DFT results

Task: estimate the r²SCAN+rVV10 result for the reaction O-Ta(NMe2)4* + N2H4 → O-Ta(NMe2)3(NHNH2)* + HNMe2 (co-reactant's ligand exchange; following O-H* + Ta(NMe2)5 → O-Ta(NMe2)4* + HNMe2; the grafted Ta is bonded to one O of the surface) on α-cristobalite SiO2(101) surface with 4.9 single silanol groups/nm² (calculated in a cell of 1.63 square nanometers) (remark: the saddle covers only a later part of the step; charges from the smooth valence density).
Answer: Bader charge of the reacting O atom at the transition state -1.52 e and Bader charge of the reacting Ta atom at the transition state 2.68 e

Q: What does r²SCAN+rVV10 give for the reaction O-H* + (O)2InMe* → (O)3In* + CH4 (later ligand exchange; following O-H* + InMe3 → O-InMe2* + CH4 and then O-H* + O-InMe2* → (O)2InMe* + CH4; the grafted In is bonded to three O of the surface) on bixbyite-structure In2O3(111) surface hydroxylated with 3.4 bridge-bonded OH per nm² (cell cross-section 1.78 nm² parallel to the surface) (remark: charge probably enters the slab's conduction band, so it's sensitive to the k-mesh and method; the saddle covers only a later part of the step)?
A: The Bader charge of the reacting O atom at the transition state is -0.78 e, the Bader charge of the reacting H atom at the transition state is 0.21 e, the Bader charge of the reacting In atom at the transition state is 1.79 e and the Bader charge of the reacting C atom at the transition state is -0.11 e.